At the r2SCAN+rVV10 level, the band of the O-H stretch of weakly hydrogen-bonded OH bonded to Hf and Si (one mode per cell) at the reacting site after the step Al-O-H* + HfCl4 → Al-O-HfCl3* + HCl (earlier: AlMe3 monomer binds at O-H and loses Me as CH4, then H2O replaces the grafted group's Me with OH, releasing CH4 (twice)) on (101)-oriented alpha-cristobalite SiO₂ with 4.9 Q3 Si-OH surface sites per nm² (computational cell 1.6 nm² in area) (remark: the product may have lower forms) shows a mean length of the stretching bonds of 0.980 Å, a Cartesian force constant between the bond's two atoms (along the bond) of 41.6 eV/Å² and a hydrogen-bond length from H to O of 2.36 Å. According to r2SCAN+rVV10, the band of the O-H stretch of OH bonded to Ga (one mode per cell) at the reacting site after the step O-SiH2(NEt2)* + H2O → O-SiH2(OH)* + HNEt2 (earlier: SiH2(NEt2)2 binds at O-H and loses NEt2 as HNEt2) on a-InGaZnO₄ with 6.9 surface OH sites per nm² (computational cell 1.2 nm² in area) (remark: one small patch, and a learned potential made the glass; the product may have lower forms) has a mean length of the stretching bonds of 0.963 Å and a Cartesian force constant between the bond's two atoms (along the bond) of 49.8 eV/Å².